- C6H6N2O2Te in P-1: HSE06+D3(BJ) calculated smallest direct gap 3.043 eV, hole mass (harmonic mean over directions) 2.100 m_e